{"compound": "unsupported (100) nanosheet comprising 12 cationic layers of antipolar Pbca-HfO₂", "system": "indices in the a, b, c = 10.0, 5.2, 5.0 Å setting, adsorbate-free", "method": "one-shot HSE06 on r²SCAN+rVV10 orbitals and geometries", "remark": "this method missed its lab check; the k-mesh can miss a band edge", "bulk-referenced ionization potential (average of the two surfaces) [eV]": 8.69}
{"compound": "unsupported (211) nanosheet comprising 5 cationic layers of antipolar Pbca-Hf₀.₅Zr₀.₅O₂", "system": "10.0 x 5.2 x 5.1 Å reference cell for hkl, interleaved Hf and Zr planes, uncovered surfaces", "method": "r²SCAN+rVV10", "remark": "the same calculation in HSE06 missed its lab check; the k-mesh can miss a band edge", "ionisation potential from the bulk valence band maximum at the higher-vacuum-level face [eV]": 7.52, "ionization energy from the bulk VBM at the surface with the lower vacuum level [eV]": 7.47}
{"compound": "Pbcn ZrO₂ (111) slab in vacuum (5 cation layers)", "system": "indices in the a, b, c = 5.0, 5.6, 5.2 Å setting, adsorbate-free", "method": "one-shot HSE06 on r²SCAN+rVV10 orbitals and geometries", "remark": "not checked against measurements; the Pbcn crystal isn't quite a minimum; it may have no barrier to the lower form; only metastable; the k-mesh can miss a band edge", "ionisation energy I (mean of top and bottom faces) [eV]": 7.80, "EA (average of both surfaces) [eV]": 2.12, "calculated energy band gap (counting any surface states) [eV]": 5.68}
{"compound": "unsupported slab model of β-Ga₂O₃(2̄01) built from 6 cation layers of the C2/m crystal", "system": "Miller indices referred to a 12.2 × 3.0 × 5.8 Å cell, under -2% biaxial strain, clean surfaces", "method": "r²SCAN+rVV10", "remark": "the same calculation in HSE06 missed its lab check; the k-mesh can miss a band edge", "bulk-referenced ionization potential (average of the two surfaces) [eV]": 8.38}
{"compound": "a free-standing (210) film of 3 cation layers cut from brookite (Pbca) TiO2", "system": "indexed on a 9.2 × 5.4 × 5.1 Å cell, bare", "method": "one-shot HSE06 on r²SCAN+rVV10 orbitals and geometries", "remark": "this method missed its lab check; the k-mesh can miss a band edge", "bulk-referenced ionization potential (average of the two surfaces) [eV]": 8.21}
{"compound": "isolated slab of 8 cation layers cleaved from bulk α-Al₂O₃ (corundum, R3̄c) along the (0001) plane", "system": "indices in the a, b, c = 4.8, 4.8, 13.0 Å setting, adsorbate-free", "method": "one-shot HSE06 on r²SCAN+rVV10 orbitals and geometries", "remark": "not checked against measurements; the k-mesh can miss a band edge", "ionisation energy I (mean of top and bottom faces) [eV]": 7.49, "EA (average of both surfaces) [eV]": 1.19, "calculated energy band gap (counting any surface states) [eV]": 6.30}
{"compound": "a free-standing (100) film of 6 cation layers cut from body-centred tetragonal (P42/mnm) GaN", "system": "indexed on a 5.5 × 5.5 × 3.2 Å cell, bare", "method": "one-shot HSE06 on r²SCAN+rVV10 orbitals and geometries", "remark": "not checked against measurements; the k-mesh can miss a band edge", "ionisation energy I (mean of top and bottom faces) [eV]": 6.39, "EA (average of both surfaces) [eV]": 3.29, "calculated energy band gap (counting any surface states) [eV]": 3.10}
{"compound": "self-standing CeO₂(111) film of 3 cationic layers derived from the bulk Fm-3m fluorite structure", "system": "pristine surface", "method": "HSE06 on r²SCAN+rVV10 geometries", "remark": "not checked against measurements; the k-mesh can miss a band edge", "ionisation energy I (mean of top and bottom faces) [eV]": 7.22, "EA (average of both surfaces) [eV]": 3.77, "calculated energy band gap (counting any surface states) [eV]": 3.45}
{"compound": "freestanding AlN thin film with (101̄0) orientation and 3 cation layers derived from the wurtzite structure (P63mc)", "system": "pristine surface", "method": "HSE06 on r²SCAN+rVV10 geometries", "remark": "not checked against measurements; it may have no barrier to the lower form; only metastable; the k-mesh can miss a band edge", "ionisation energy I (mean of top and bottom faces) [eV]": 6.37, "EA (average of both surfaces) [eV]": 2.54, "calculated energy band gap (counting any surface states) [eV]": 3.81}
{"compound": "vacuum-separated ZrO₂ (1̄11) slab containing 6 cation layers and constructed from the monoclinic structure (space group P21/c)", "system": "1 Zr of the outermost cation layer replaced by Sr, with 1 O vacancy, per 44 Å² cell, no adsorbates", "method": "one-shot HSE06 on r²SCAN+rVV10 orbitals and geometries", "remark": "not checked against measurements; the k-mesh can miss a band edge", "ionization energy of the surface near the dopants [eV]": 6.35, "VBM depth below the far-side vacuum level [eV]": 7.60, "dopant-side electron affinity [eV]": 1.26, "electron affinity Eea of the film face away from the dopants [eV]": 2.51, "calculated energy band gap (counting any surface states) [eV]": 5.09}